The (010) surface of TiSi in Cmcm (14.0 Å film) was studied in GGA-PBEsol, where its electron work function equals 3.56 eV.
Within r²SCAN, a (11-20) film of La2PtPd (about 8 Å thick ({110} on the underlying cubic axes), with Y for the outermost La) is found to have an electron work function of 3.56 eV.